Computed values

Calculations on BaGaAlO4 [C2, #5] with an estimate of Ce³⁺'s light (r2SCAN+U ΔSCF and a learned potential's force constants) (remark: in a strongly distorted host) yield an estimated Stokes shift of Ce³⁺ of 0.31 eV and an estimated width of each of Ce³⁺'s two emission bands at 300 K of 219 meV. Calculations on Li4MgAl [Immm] with r2SCAN+rVV10 yield a volume of 17.9 Å³ per atom.